IGZO (InGaZnO4) in #160, uniaxially strained by -0.75% along [1-100] by LDA -> V/N 11.4 A^3/atom
Y2Co2CSi2 in C2/m, at 1.5 GPa by PBEsol+DMFT -> calculated energy gap 0.00 eV
BaAgCu in #187 by r2SCAN -> bulk resistivity × MFP, basal plane 18.99 10⁻¹⁶ Ω m², ρ × λ parallel to the c axis 30.72 10⁻¹⁶ Ω m²
PbRuTeO6 in #149, -1% (0001) biaxial strain by PBEsol -> lowest optical-branch frequency at the BZ center (negative for an imaginary mode) 80.76 cm-1
LaTeF in #129 by LDA -> C13 65.49 GPa, C33 106.0 GPa, C44 51.03 GPa, ν_VRH 0.285, longitudinal sound velocity vl (polycrystalline) 4.394 km/s, transverse acoustic velocity vT in polycrystalline form 2.410 km/s
Sc2AuCuGe2 in #156 by PET-OMAD-S (machine-learned potential) -> C44 67.55 GPa, ν_VRH 0.271, longitudinal sound velocity vl (polycrystalline) 4.813 km/s, transverse acoustic velocity vT in polycrystalline form 2.696 km/s, ΘD (elastic) 347.0 K
TaNbCN in #44, keeping the TaMoCN lattice by r2SCAN -> mean NN distance 2.197 Å, average nearest-neighbor distance at the 6-coordinate Nb site 2.232 Å
TlGaSSe in #186, +2.4% (0001) biaxial strain by TPSSh (remark: doubtful) -> calculated smallest valence-to-conduction band gap at the same k-point 0.317 eV